Computed values

Sr$_{6}$Y$_{2}$Al$_{4}$O$_{15}$ (space group #5) | DFT-r2SCAN | C44: 55.5 GPa | C55: 67.6 GPa | C66: 54.5 GPa | C15: -5.6 GPa | C25: 3.8 GPa | C35: -2.4 GPa
PdF$_{2}$ (space group #61) | DFT-r2SCAN | C44: 2.1 GPa | C55: 15.3 GPa | C66: 34.5 GPa
SrIrO$_{4}$ (space group #57) | DFT-r2SCAN | C44: 62.5 GPa | C55: 63.3 GPa | C66: 32.4 GPa
Nb$_{2}$Ru$_{3}$Ga (space group #123) | DFT-r2SCAN | C11: 296 GPa | C12: 221 GPa | C13: 190 GPa | C33: 367 GPa | C44: 88.6 GPa | C66: 111 GPa
CoMn$_{2}$FeN$_{4}$ (space group #82) | DFT-r2SCAN | C16: 1.3 GPa
Ti$_{5}$N$_{2}$ (space group #15) | DFT-r2SCAN | C46: 4.0 GPa
Y$_{6}$Bi$_{3}$SbTe$_{2}$ (space group #12) | r2SCAN+rVV10 | C44: 67.6 GPa | C55: 31.6 GPa | C66: 27.7 GPa | C15: 17.9 GPa | C25: -9.8 GPa | C35: -8.0 GPa
Ca$_{2}$PbSi$_{3}$O$_{9}$ (space group #2) | DFT-r2SCAN | C24: 2.2 GPa | C25: -7.4 GPa | C26: -7.5 GPa | C34: 8.2 GPa | C35: -0.2 GPa | C36: 0.7 GPa
Ba2Pt6GaSn (space group C2/m) | DFT-r2SCAN | C46: -4.3 GPa
Mg$_{2}$Zn$_{2}$Ga$_{7}$ (space group #12) | DFT-r2SCAN | C46: -4.7 GPa
Ca$_{3}$Mg$_{2}$In$_{3}$ (space group #71) | DFT-r2SCAN | C11: 81.1 GPa | C12: 20.0 GPa | C13: 32.3 GPa | C22: 67.8 GPa | C23: 17.7 GPa | C33: 49.5 GPa
Y$_{2}$Co$_{2}$Zn$_{3}$ (space group #12) | DFT-r2SCAN | C46: 9.2 GPa